Computed values

According to PET-OMat-S (machine-learned potential), Ga4NAs2Bi (R3m, #160) has a lowest zone-center optical phonon frequency (negative if imaginary) of 28.30 cm⁻¹. According to r²SCAN+D3(BJ), Hf2VSe4Te2 (C2/m, #12) (3 GPa) has a maximum first-shell Se–neighbour separation r_max of 2.583 Å and a relative volume change of -7.362 %. According to DFT-HSE06, K2CdGe (Cmcm, #63) has a unit-cell parameter a of 10.62 Å, a unit cell dimension b of 8.186 Å, a unit cell dimension c of 6.359 Å, a density of 3.164 g/cc, an average nearest-neighbor distance ⟨dNN⟩ of 3.118 Å and a minimum first-shell distance around K of 3.615 Å. At the DFT (LDA) level, AgSeO3 (C2/m) shows a volume of 14.1 Å³/atom. At the MGGAC level, ErIrSi3 (I4mm) (+1.6% uniaxial strain along [001], other dimensions held) shows a DOS near EF (about ±0.2 eV) of 1.096 states/eV per atom, a spin polarization ratio near the Fermi energy of -79.97 % and a largest atomic spin magnetic moment of 2.623 Bohr magnetons. According to r²SCAN+rVV10, Sc4ZrFe5 (P4/mmm) (remark: doubtful: the cell's symmetry or starting geometry may have kept it from a lower structure) has a DOS near EF (about ±0.2 eV) of 1.325 states/eV per atom. At the DFT-HSE06 level, ScPdLiAl (I-4m2, #119) shows a C44 of 60.65 GPa, a Voigt-Reuss-Hill Poisson ratio ν_VRH of 0.288, an isotropic aggregate VP of 5.745 km/s, a transverse elastic wave velocity in the polycrystal of 3.134 km/s and a Debye temperature from elastic constants of 412.9 K. At the MACE-MPA-0 (machine-learned potential) level, Cu5Hg2Al (I4/mmm, #139) (remark: without LO-TO splitting) shows a highest phonon wavenumber at q = 0 (without LO–TO splitting) of 276 cm⁻¹. According to mBEEF, Ti2TaV3C4 (P-3m1, #164) has an E_f of -0.52 eV/atom. According to DFT-HSE06, InGaPAs (Pmm2, #25) ((001) plane strained biaxially by -1.6%) has a calculated band gap Eg of 1.18 eV. At the DFT-r2SCAN level, CdPb4S3Se2 (I4/mmm, #139) shows a volume of 27.0 Å³/atom. According to DFT-r2SCAN, HfFeIr2 (P4/mmm, #123) (remark: doubtful: it relaxed to a cell whose proportions differ from the given one's by over 8%) has a B0 of 238 GPa. At the r²SCAN+rVV10 level, Mo3WTe2S2Se4 (Pm, #6) shows a unit-cell parameter a of 5.750 Å, a unit cell dimension b of 3.328 Å, a unit cell dimension c of 13.46 Å, a density of 7.138 g/cc, an average nearest-neighbor distance ⟨dNN⟩ of 2.522 Å and a conventional unit-cell parameter β of 90.02 deg. According to DFT-r2SCAN, In5P2Bi2Sb (C2, #5) has an E_f of -0.19 eV/atom. According to DFT-r2SCAN, Li7TaO6 (R3) (+1.5% shear strain between [11-20] and [1-100]) has a directionally averaged hole effective mass (harmonic mean) of 1.210 m_0, a ΔE vs. the undeformed cell of 0.389 meV/atom and a σ_shear of 0.943 GPa. At the DFT-r2SCAN level, Ga3PAsSb (P3m1, #156) (under uniaxial strain of +1% in the [0001] direction) shows a unit-cell parameter a of 4.062 Å, a unit cell dimension c of 40.33 Å, a density of 5.033 g/cc, an average nearest-neighbor distance ⟨dNN⟩ of 2.449 Å, a minimum first-shell distance around Ga of 2.364 Å and a maximum first-shell Ga–neighbour separation r_max of 2.671 Å. At the rVV10 level, C8H28F6N2O4V2 (P-1) (at 2 GPa) shows a volume of 8.0 Å³/atom. According to PBEsol+SOC, Sr3V2Se7 (I4/mmm, #139) has a net magnetic moment μ of 0.19 μ_B/atom. At the DFT-PBEsol level, Ag3AsO3 (R3c, #161) ((0001) plane strained biaxially by +1.5%) shows a directionally averaged hole effective mass (harmonic mean) of 1.178 m_0, a ΔE vs. the undeformed cell of 1.501 meV/atom and a mean in-plane stress σ∥ (positive = tensile) of 1.405 GPa. At the DFT-r2SCAN level, GaAl4PAs4 (R3m, #160) (same cell size and shape as InAl4PAs4) shows an average nearest-neighbor distance ⟨dNN⟩ of 2.465 Å and an avg. NN distance at the Ga site (4 neighbors) of 2.487 Å. According to WC, AgAlGeSe4 (I-4, #82) has a volume of 24.3 Å³/atom. According to DFT-r2SCAN, Cd5SnSTeSe4 (Cm, #8) has a DOS near EF (about ±0.4 eV) of 0.086 states/eV per atom. At the PET-OMat-S (machine-learned potential) level, Sr2LuInTe4 (Cmmm, #65) (P2/m site ordering, fraction of unlike pairs = 62%) shows a ΔE relative to the P2/m ordered structure (46% unlike pairs) of -59.13 meV/atom. According to DFT-HSE06, TiFeNiGa (F-43m) (remark: not the ground state; doubtful) has a net magnetic moment μ of 0.27 μ_B/atom.